Calculated properties

Within r2SCAN+rVV10, a lone Co adatom on the In-alloyed Cu(111) surface, with In in 25% of top-layer sites (remark: the added element's arrangement is assumed) is found to have an energy change on exchange with a surface atom of -0.162 eV.